alpha-Al2O3 (R-3c), vacancy of O next to interstitial H, charge -1, atom: Al with 1 H at 1.53 Å and 5 O at 1.87 to 2.01 Å, 1.5 Å from the defect
functional: r²SCAN
Bader charge of Al (ground state): 2.46 e
change in the Bader charge of Al (from the perfect crystal): -0.05 e

one Al atom on suspended single-layer 1H-TaS₂ containing one Ta vacancy, relaxed adsorption geometry
functional: rev-vdW-DF2
Bader charge of Al: 2.21 e
Hirshfeld moment of Al: 0.00 μB
net spin moment: 0 μB
shortest Al-S distance: 2.25 Å

OH-terminated α-cristobalite SiO₂(101) bearing 4.9 single Si–OH groups per square nanometer, Al atom (in C2H6Al; bonded to 2 C, and to O of the surface) of the adsorbed product of the step O-SiMe3* + Al2Me6 → O-Al2Me5* + SiMe4 (earlier: SiMe3(NMe2) binds at O-H and loses NMe2 as HNMe2), 0.61 nm⁻² coverage
functional: r2SCAN on r2SCAN+rVV10 geometries
remark: the product may have lower forms
Bader charge of Al (ground state): 2.33 e
Bader charge of Al (with the core hole, counting its charge): 2.41 e
adsorbate's gain of Bader electrons with the core hole (which overstates the charge transfer): 0.16

one Al atom on free-standing monolayer h-BN with a four-atom hole (one N and its three neighbours) whose 6 rim atoms each carry one H, where it lands
functional: r2SCAN+rVV10
Bader charge of Al: 0.09 e
Hirshfeld moment of Al: 0.73 μB
net spin moment: 1 μB
shortest Al-N distance: 2.75 Å
shortest Al-B distance: 2.82 Å

AlN, Zn substituting for Al next to a vacant N site (Zn(Al)–Va(N)), charge 0, atom: Al with 3 N at 1.87 to 1.88 Å, 1.9 Å from the defect
functional: r²SCAN
remark: the vacancy's electrons may be shared out unevenly
Bader charge of Al (ground state): 1.93 e
change in the Bader charge of Al (from the perfect crystal): -0.48 e

Re (P6₃/mmc, no. 194), substitutional Al solute on the Re site at the (0001) deformation fault (I2)
functional: r²SCAN
Bader charge of Al (on the site nearest the fault plane): 1.97 e
distance from Al to its nearest atom (on the site nearest the fault plane): 2.77 Å
Bader charge of Al (far from the fault): 1.98 e
distance from Al to its nearest atom (far from the fault): 2.754 Å
relaxation volume (far from the fault): -0.1 Å³

rhombohedral perovskite AlLaO₃, Si substituting for Al (Si(Al)), charge +1, atom: Al with 6 O at 1.89 to 2.00 Å, 3.8 Å from the defect
functional: r²SCAN
Bader charge of Al (ground state): 2.52 e
change in the Bader charge of Al (from the perfect crystal): 0.00 e

Ru (P6₃/mmc, no. 194), Al substituting for Ru at the I1 intrinsic stacking fault on (0001)
functional: r²SCAN
Bader charge of Al (on the site nearest the fault plane): 1.97 e
distance from Al to its nearest atom (on the site nearest the fault plane): 2.683 Å
Bader charge of Al (far from the fault): 2.06 e
distance from Al to its nearest atom (far from the fault): 2.658 Å
relaxation volume (far from the fault): 0.7 Å³

NiAl(110) (clean surface), surface Al atom (bonded to 6 Ni and 3 Al, and to O of the adsorbate; 0.2 Å above the adsorbate-free surface's top heavy atom; one of 2 alike) beside intact adsorbed CO2, 1.08 nm⁻² coverage
functional: r2SCAN on r2SCAN+rVV10 geometries
remark: at best metastable, as a reacted form is lower
Bader charge of Al (ground state): 1.84 e
Bader charge of Al (with the core hole, counting its charge): 0.59 e

one Al adatom on unsupported graphene with a four-atom hole (a C and its three first neighbours) whose 6 dangling bonds are each passivated by one H, relaxed adsorption geometry
functional: r2SCAN+rVV10
Bader charge of Al: 0.81 e
Hirshfeld moment of Al: 0.01 μB
net spin moment: 1 μB
shortest Al-C distance: 2.40 Å

single Al atom on S-deficient freestanding monolayer 1T-ZrS₂, one S atom removed from the top surface, adatom arriving from the upper side, at its relaxed position
functional: r2SCAN+rVV10
Bader charge of Al: 0.81 e
shortest Al-S distance: 2.37 Å
shortest Al-Zr distance: 3.04 Å

amorphous HfO2 between TiN(001) electrodes, added Al atom (bonded to 1 O at 1.86 Å and 4 N at 1.99 to 2.15 Å; 0.3 Å outside the electrode's outer plane) at Al on Ti's site (0.3 Å outside the electrode's outer plane) in a stack
functional: r²SCAN
remark: one small model of the interface; the stack has a lower, rebuilt form
Bader charge of Al (ground state): 2.55 e

Mo (Im3̄m, no. 229), Al diffusing by the vacancy mechanism, substituting for Mo, as a complex with a vacant Mo site
functional: r²SCAN
Bader charge of Al (at the transition state): 1.07 e
magnetic moment of Al (at the transition state): 0.0 μB
relaxation volume (at the transition state): -7.3 Å³
shortest Al-Mo distance (at the transition state): 2.70 Å

single Al atom on free-standing 1L 1H-MoS₂ with one S vacancy in the upper face at ε = +4% (biaxial tension), adatom arriving from the upper side, at its relaxed position
functional: r2SCAN+rVV10
Bader charge of Al: 1.28 e
Hirshfeld moment of Al: 0.09 μB
net spin moment: 1 μB
shortest Al-Mo distance: 2.51 Å

pristine aluminum (111) substrate, surface Al atom (bonded to 6 Al, and to Cl of the adsorbate; 0.3 Å above the adsorbate-free surface's top heavy atom) beside the adsorbed product of the step HfCl4 → HfCl3* + Cl*, 0.91 nm⁻² coverage
functional: r2SCAN on r2SCAN+rVV10 geometries
remark: the product may have lower forms
Bader charge of Al (ground state): 0.84 e
Bader charge of Al (with the core hole, counting its charge): -0.38 e

RuAl(110) (clean surface), surface Al atom (bonded to 6 Ru and 2 Al, and to O of the adsorbate; 0.1 Å above the adsorbate-free surface's top heavy atom) beside intact adsorbed CF3COOH, 1.00 nm⁻² coverage
functional: r2SCAN on r2SCAN+rVV10 geometries
Bader charge of Al (ground state): 1.94 e
Bader charge of Al (with the core hole, counting its charge): 0.73 e